Calculated properties

orthorhombic SrPbTi₂O₆ in Pmm2, no. 25 (applied [001]–[100] shear of +1.5%) was studied in LDA (remark: doubtful), where its electron effective mass m* equals 0.68 m₀.
Within PBEsol, trigonal MgZnSSe in P3m1, no. 156 is found to have an electron effective mass m* of 0.17 m₀.
Within PBEsol, Ge2N2O in Cc (+1% uniaxial strain along [010], other dimensions held) is found to have an electron effective mass m* of 0.31 m₀.
cubic Cs₂PbSnBr₆ in Fm3̄m, no. 225 was studied in r²SCAN, where its electron effective mass m* equals 0.19 m₀.
monoclinic ScSb₃SeTe₅ in Pm, no. 6 was studied in LDA, where its electron effective mass m* equals 0.23 m₀.
Within PBE+D3, monoclinic MgGeSn₂N₄ in C2, no. 5 (applied [001]–[010] shear of +4.5%) (remark: doubtful: the cell isn't fully relaxed) is found to have an electron effective mass m* of 0.49 m₀.
trigonal CdSn₃O₄ in P3m1, no. 156 was studied in AM05, where its electron effective mass m* equals 0.44 m₀.
Within PBE+D3, demicheleite-(Br) (BiSBr) ((100) in-plane biaxial strain of -1.5%) (remark: doubtful) is found to have an electron effective mass m* of 0.37 m₀.
Within PBEsol, trigonal Mg₄GeSiO₈ in P3m1, no. 156 ((101̄0) in-plane biaxial strain of +0.75%) is found to have an electron effective mass m* of 0.40 m₀.
cubic Pb₂SnTiO₆ in Fm3̄m, no. 225 (-2.25% biaxial strain in (001), no Poisson relaxation) was studied in r2SCAN+SOC, where its electron effective mass m* equals 0.29 m₀.
rhombohedral GaLaO₃ in R3̄c, no. 167 was studied in r²SCAN, where its electron effective mass m* equals 0.48 m₀.
GeHfO4 in P-6m2 was studied in LAK, where its electron effective mass m* equals 0.63 m₀.
Within LDA, rhombohedral ScAl₃O₆ in R3, no. 146 ((0001) in-plane biaxial strain of -1%) is found to have an electron effective mass m* of 2.34 m₀.
rhombohedral Ge₂C₃ in R3̄m, no. 166 was studied in PBE (remark: doubtful: the gap is so narrow that the bands may be inverted), where its electron effective mass m* equals 0.16 m₀.
Within SCAN, rhombohedral YAlN₂ in R3̄m, no. 166 is found to have an electron effective mass m* of 0.34 m₀.
orthorhombic W₃MoO₁₂ in Amm2, no. 38 (under uniaxial strain of +1.2% in the [010] direction) was studied in r²SCAN (remark: doubtful), where its electron effective mass m* equals 0.27 m₀.
cubic CaTiO₃ in Pm3̄m, no. 221 (at the lattice parameters of CaSnO₃) was studied in PBE, where its electron effective mass m* equals 0.65 m₀.
orthorhombic Pb₂STe in Pmm2, no. 25 was studied in PBEsol, where its electron effective mass m* equals 0.18 m₀.
Within LDA, YAlBN3 in P3m1 is found to have an electron effective mass m* of 0.32 m₀.
Within r²SCAN, tetragonal Mg₂STe in P4/mmm, no. 123 (at 2 GPa) is found to have an electron effective mass m* of 0.28 m₀.
Within rev-vdW-DF2, trigonal InGa₃Se₃S in P3m1, no. 156 ((0001) in-plane biaxial strain of +1%) is found to have an electron effective mass m* of 0.09 m₀.
Within PBE, monoclinic Ga₇P₆As in Cm, no. 8 (remark: doubtful) is found to have an electron effective mass m* of 0.30 m₀.
Within LDA, trigonal YGa₂Al₃N₆ in P3m1, no. 156 is found to have an electron effective mass m* of 0.27 m₀.
Within PBEsol, ZrGeSi2O8 in Pm is found to have an electron effective mass m* of 0.62 m₀.